DFT results

crystal, symmetry, functional, remark, hole effective mass mh* harmonically averaged over directions [m_e]
Al₂BGaSb₄, "Pm, monoclinic", LDA, -, 0.138
Ba₂Br₂O₂Zn, "C2/m, monoclinic", r2SCAN+D3(BJ)-ATM, doubtful, 2.971
CsRbZnTe, F-43m, r²SCAN, -, 0.846
S₄SeZn₅, "I-4, tetragonal", mBJ, -, 0.523
SeSnSrTe, "Pmm2, orthorhombic", r²SCAN, -, 0.130
B₂HfPbSe₆, "R-3, rhombohedral", MS-B86bl, doubtful, 0.569
Cu₄S₃Se₅Si₂Zn₂, "P1, triclinic", TM, doubtful, 0.549
K₂LiNaO₄Zn₂, "Cm, monoclinic", r²SCAN, doubtful, 1.365
calcium mercury zinc selenide CaHg₂Zn₂Se₅, "I-4m2, tetragonal", GGA-PBEsol, -, 0.520
K2H2SSe, Pm, optB88-vdW, -, 0.909
AgBr₂Cl₄Na₂Tl, "P1, triclinic", GGA-PBEsol, doubtful, 1.380
indium aluminum phosphide In₅AlP₆, "P3m1, trigonal", r2SCAN+SOC, -, 0.275